Calculated properties

crystal; symmetry; method; formation energy [eV atom⁻¹]
Zn3AsTe2; No. 9; r2SCAN; -0.35
LiSr3YMg7N8; P3m1; r2SCAN; -0.92
Mo4UAl3O20; No. 1; r2SCAN+U; -2.39
K16Hg5Te8; P4/mmm; r2SCAN+rVV10; -0.97